Computed values

With r2SCAN with HSE06's shift, we obtain for amorphous Ga10Sn8Te50S32 (remark: a learned potential made the glass) a refractive index n at λ = 1550 nm of 3.958.
With r²SCAN, we obtain for non-crystalline Se74Te20Ge6 (remark: a learned potential made the glass) a static relative permittivity of 15.0.
Calculations on non-crystalline Al2O3-HfO2-ZrO2 (32.9 mol% HfO2 and 30.1 mol% ZrO2, balance Al2O3) with r2SCAN+rVV10 (remark: a learned potential made the glass) yield a ρ of 5.487 g/cm3, a Young's modulus of 150 GPa, an avg. CN of cations of 5.45, an average distance between bonded atoms of 1.976 Å and a per-atom formation energy of -3.45 eV/atom.
With r²SCAN, we obtain for non-crystalline ZrO2-HfO2-La2O3 (30.3 mol% HfO2 and 8.1 mol% La2O3, balance ZrO2) (remark: a learned potential made the glass) a static relative permittivity of 22.8.
With r2SCAN with HSE06's shift, we obtain for non-crystalline HfO2-SnO2-ZnO-In2O3 (28.6 mol% SnO2, 28.6 mol% ZnO and 9.9 mol% In2O3, balance HfO2) (remark: a learned potential made the glass) a refractive index n at λ = 633 nm of 2.045.
Calculations on non-crystalline SiO2-La2O3-Al2O3-B2O3 (21.1 mol% La2O3, 18 mol% Al2O3 and 17.2 mol% B2O3, balance SiO2) with r²SCAN (remark: a learned potential made the glass) yield a static relative permittivity of 10.8.
With r2SCAN with HSE06's shift, we obtain for non-crystalline Hf0.66Si0.34O1.19N0.54 (remark: a learned potential made the glass) a calculated optical band gap E_g from the Tauc plot of 3.96 eV and a refractive index n at λ = 633 nm of 2.103.
With r2SCAN with HSE06's shift, we obtain for amorphous Sb34Te58S8 (remark: a learned potential made the glass) a refractive index n at λ = 1550 nm of 4.812.